At the DFT (r2SCAN) level, ZrNiRhPd (Pmmm) shows a ⟨ε_2^inter⟩ (800–2500 nm) of 18.
At the DFT (r2SCAN) level, Au9Pd3Sr (C2/m) shows a ⟨ε_2^inter⟩ (800–2500 nm) of 35.
At the DFT (r2SCAN) level, Mg3Sr2Si4 (C2/m) shows a ⟨ε_2^inter⟩ (800–2500 nm) of 15.
At the DFT (r2SCAN) level, Ta3ZrCa3N8 (R-3m) shows a ⟨ε_2^inter⟩ (800–2500 nm) of 2.2.
At the DFT (r2SCAN) level, ScTiPt6 (P4/mmm) shows a ⟨ε_2^inter⟩ (800–2500 nm) of 28.
According to DFT (r2SCAN), ZnAuPt6 (P4/mmm) has a ⟨ε_2^inter⟩ (800–2500 nm) of 57.
At the DFT (r2SCAN) level, Al3ScY2 (P4/mmm) shows a ⟨ε_2^inter⟩ (800–2500 nm) of 24.
At the DFT (r2SCAN) level, Al5Rh (I4/mcm) shows a ⟨ε_2^inter⟩ (800–2500 nm) of 33.
According to DFT (r2SCAN), Ba2Ag3AlSn4 (P-4m2) has a ⟨ε_2^inter⟩ (800–2500 nm) of 18.
At the DFT (r2SCAN) level, Pd4HfMg2Sc (R-3m) shows a ⟨ε_2^inter⟩ (800–2500 nm) of 20.
According to DFT (r2SCAN), Sc2Bi (P4/nmm) has a ⟨ε_2^inter⟩ (800–2500 nm) of 19.
According to DFT (r2SCAN), ZrHf2N (Pnna) has a ⟨ε_2^inter⟩ (800–2500 nm) of 33.
According to DFT (r2SCAN), Al5Ni2Zr (I4/mmm) has a ⟨ε_2^inter⟩ (800–2500 nm) of 28.
According to DFT (r2SCAN), Rh5B4 (P63/mmc) has a ⟨ε_2^inter⟩ (800–2500 nm) of 20.
According to DFT (r2SCAN), Zn2PtPd2 (Cmmm) has a ⟨ε_2^inter⟩ (800–2500 nm) of 24.
At the DFT (r2SCAN) level, Ti4NbMn5 (P4/mmm) shows a ⟨ε_2^inter⟩ (800–2500 nm) of 38.